Computed values

| crystal | symmetry | theory | result |
|---|---|---|---|
| Mg2Ga3CrS8 (magnesium gallium chromium sulfide) | R-3m, no. 166 | r2SCAN | hole mass (in the ab plane) 1.0 m_e; hole mass (along c) 17 m_e |
| CsZn4SbO7 | P63mc | r2SCAN | hole mass (in the ab plane) 2.5 m_e; hole mass (along c) 10 m_e |
| Zr3PoCl7 | P1 | r²SCAN+rVV10 | hole mass (at 15° from the normal to the ac plane) 37 m_e |
| Gd3U2O10 (gadolinium uranium oxide) | Cm, no. 8 | r²SCAN+U | hole mass (along b) 7.6 m_e |
| C5H9N3O | P21/c | r²SCAN+rVV10 | hole mass (at 10° from the normal to the ab plane) 13 m_e; hole mass (along b) 16 m_e; hole mass (at 10° from a) 27 m_e |
| PaOSCl | R3m, no. 160 | r²SCAN+rVV10 | hole mass (in the ab plane) 3.7 m_e; hole mass (along c) 2.4 m_e |
| SrHoIO6 | P-31c | r2SCAN | hole mass (in the ab plane) 4.8 m_e; hole mass (along c) 9.8 m_e |
| C11H10Cl2N2NiO | P-1 | r²SCAN+rVV10 | hole mass (at 9° from [1−10]) 2.1 m_e; hole mass (at 17° from the normal to the ab plane) 3.9 m_e; hole mass (at 13° from [111]) 14 m_e |
| iron oxyfluoride | P21, no. 4 | r²SCAN+U | hole mass (at 7° from c) 1.4 m_e; hole mass (along b) 3.7 m_e; hole mass (at 7° from the normal to the bc plane) 4.1 m_e |
| Fr2AsOF5 | I4mm, no. 107 | r2SCAN | hole mass (in the ab plane) 2.5 m_e; hole mass (along c) 21 m_e |
| InSnF3 (indium tin fluoride) | P21/m, no. 11 | r²SCAN+rVV10 | hole mass (along b) 0.26 m_e; hole mass (at 6° from c) 0.71 m_e; hole mass (at 6° from the normal to the bc plane) 8.8 m_e |
| wurtzite cadmium oxide | - | r2SCAN | hole mass (in the ab plane) 1.3 m_e; hole mass (along c) 2.7 m_e |
| RbCO3 | C2/c, no. 15 | r2SCAN | hole mass (at 14° from the normal to the bc plane) 2.8 m_e |
| argyrodite-type TiAg8S6 | - | r2SCAN | hole mass (along b) 2.9 m_e; hole mass (along c) 3.1 m_e; hole mass (along a) 5.4 m_e |
| Tl3RhF7 (thallium rhodium fluoride) | P1, no. 1 | r²SCAN+rVV10 | hole mass (at 4° from the normal to the ab plane) 2.3 m_e; hole mass (at 13° from b) 2.7 m_e; hole mass (at 12° from a) 3.7 m_e |
| Ba2GdNbO6 | I4/m | r2SCAN | hole mass (in the ab plane) 1.9 m_e; hole mass (along c) 1.2 m_e |
| K2ZnSiSe4 | Fddd | r²SCAN+rVV10 | hole mass (along a) 1.1 m_e; hole mass (along b) 1.1 m_e; hole mass (along c) 3.5 m_e |
| AlInTeO6 | P-31c, no. 163 | r2SCAN | hole mass (in the ab plane) 16 m_e; hole mass (along c) 3.6 m_e |
| lanthanum chromium borate | R32, no. 155 | r²SCAN+U | hole mass (in the ab plane) 3.8 m_e; hole mass (along c) 3.5 m_e |
| CaYAuTe3 (calcium yttrium gold telluride) | P21/m, no. 11 | r²SCAN+rVV10 | hole mass (along b) 0.13 m_e; hole mass (at 3° from the normal to the bc plane) 0.98 m_e; hole mass (at 3° from c) 2.8 m_e |
| laurionite-type lead hydroxyiodide | - | r2SCAN | hole mass (along b) 0.60 m_e; hole mass (along a) 2.5 m_e; hole mass (along c) 5.4 m_e |
| yttrium pyrogermanate | C2/m, no. 12 | r2SCAN | hole mass (at 22° from a) 1.7 m_e; hole mass (at 22° from the normal to the ab plane) 8.7 m_e; hole mass (along b) 11 m_e |
| MgLiAsO4 | Cmcm, no. 63 | r2SCAN | hole mass (along a) 0.94 m_e; hole mass (along c) 4.4 m_e |
| NaBrF2 | P63/mmc, no. 194 | r2SCAN | hole mass (in the ab plane) 1.9 m_e; hole mass (along c) 14 m_e |
| Li2SiTe3 | Cmc21 | r²SCAN+rVV10 | hole mass (along c) 0.24 m_e; hole mass (along a) 2.0 m_e; hole mass (along b) 2.0 m_e |
| CoGaAlO4 (cobalt gallium aluminum oxide) | P41, no. 76 | r²SCAN+U | hole mass (in the ab plane) 39 m_e; hole mass (along c) 24 m_e |
| γ-palladium chloride | - | r²SCAN+rVV10 | hole mass (along b) 1.1 m_e; hole mass (at 5° from c) 1.7 m_e; hole mass (at 5° from the normal to the bc plane) 2.6 m_e |
| BaZnFeF7 (barium zinc iron fluoride) | P21/c, no. 14 | r²SCAN+U | hole mass (at 14° from the normal to the ab plane) 10 m_e |
| CdKBr2F | P21/m, no. 11 | r²SCAN+rVV10 | hole mass (along b) 0.79 m_e; hole mass (at 2° from [101]) 1.9 m_e |
| strontium pyroborate | P21/c, no. 14 | r2SCAN | hole mass (along b) 1.9 m_e; hole mass (at 34° from c) 21 m_e |
| ScCl3·6H2O | P21/c | r²SCAN+rVV10 | hole mass (along b) 5.7 m_e; hole mass (at 2° from a) 7.0 m_e; hole mass (at 2° from the normal to the ab plane) 23 m_e |
| ZnGeSe2 | R3m, no. 160 | r²SCAN+rVV10 | hole mass (in the ab plane) 0.72 m_e; hole mass (along c) 0.62 m_e |